Calculations on (bis(trimethylsilyl)amido)diethylindium adsorbed on bare Cu(111) (coverage 0.67 per nm², intact) with r2SCAN+rVV10 yield a distortion energy of the surface on adsorption of 0.47 eV, an adsorbate distortion energy of 1.38 eV, an E_int between the deformed adsorbate and surface of -3.60 eV and an adsorption energy contribution from nonlocal vdW correlation of -1.20 eV.
With scalar-relativistic Hartree-Fock, we obtain for an isolated pair of neutral I and Hf atoms (lowest electronic state found, relative to the separate atoms) (remark: not checked against measurements) a V(r = 0.9 Å) of 469.2 eV and a V(r = 1 Å) of 304.6 eV.
Calculations on O interstitial in amorphous InGaZnO4 (cooling rate 270 K/ps) (mean over sites) with DFT (r2SCAN) (remark: a learned potential made the glass; not checked against measurements, and a related check on crystals missed) yield a charge-state transition level (0/-2) referenced to the VBM of 0.47 eV.
Calculations on the reaction Hf(NMe2)4 → C8H23HfN4* + H* (by C-H scission; Hf(NMe2)4 = tetrakis(dimethylamido)hafnium) at a full inhibitor layer of pyridine (bound by pyridine → C5H4N* + H*; 3.8 per nm²) on clean (001) surface of C54-TiSi2 (1.57 nm² cell, gas at 10 Pa) with transition-state theory on optB88-vdW//r2SCAN+rVV10 (remark: not checked against measurements; assumes that the H is carried off; the slab has a lower form; with estimated vibrations) yield a log10 of the net rate per site in s⁻¹ at 150 °C, for this reaction in the absence of competing ones of -25.1, a log10 of the net rate per site in s⁻¹ at 250 °C, for this reaction in the absence of competing ones of -21.7 and a log10 of the net rate per site in s⁻¹ at 350 °C, for this reaction in the absence of competing ones of -19.4.